[r2SCAN] Cs2Ba2Mg3(CO3)6 (R-3): ΔE_f = -2.20 eV per atom
[r2SCAN] Ba3ErRhO6 (R-3c): ρ_calc = 7.37 g/cm^3, energy relative to competing phases = -83 meV atom⁻¹